Calculated properties

crystal & space group & method & directional harmonic mean hole mass ⟨1/m$_h$*⟩⁻¹ [m₀] \\
\hline
Ba$_2$SrSi$_3$O$_9$ & R$\bar{3}$m, #166 & PBEsol+D3 & 1.711 \\